Formula, Symmetry, Method, Largest Stoner product
monoclinic Ga₄Se₃S₂, "C2/m, monoclinic", linear response in LDA, 0.23
CaRh3C, Pm-3m, linear response in LDA, 0.58
B2 RuGa, "Pm-3m, cubic", linear response in LDA, 0.60
tetragonal HfZr₄N₅, "I4/m, tetragonal", linear response in LDA, 0.32